Calculated properties

formula, case, functional, remark, log10 of the uptake rate on Ru(0001) over that on SiOCH (150 °C)
"bare Ru(0001) vs. methylated a-SiO2 as a SiOCH model (2.8 nm⁻² Si-CH3, 1.4 nm⁻² OH)", "initial uptake of tricarbonyl(trimethylenemethane)ruthenium after the inhibitor C6H6 (100 Pa; a full layer wherever it stays), precursor at 10 Pa", transition-state theory on optB88-vdW//r2SCAN+rVV10 (no better than guessing on published processes), "r2SCAN+rVV10 missed its lab check on sticking probabilities; first steps on ideal surfaces, not a film's selectivity; one patch of a glass that a learned potential made; the slab may have a lower form; this approach missed its lab check on selectivity; uptake on Ru(0001) is rough; uptake on SiOCH may be too low", -2.1